## NaLiO2 (P63/mmc)
HSE06 hybrid DFT results
calculated minimum vertical gap between the valence and conduction bands: 3.71 eV

## orthorhombic AuLiNa2Te2 (Ibam, #72)
G0W0 with spin-orbit coupling results
calculated Eg: 3.26 eV

## tetragonal BeCu2 (I4/mmm, #139)
DFT (PBEsol) results
logarithmically averaged phonon energy ħω_log: 22.9 meV
λ⟨ω²⟩: 285 meV²

## KCdI3 (Cmcm)
vdW-DF3-opt2 results
volume: 36.2 Å³/atom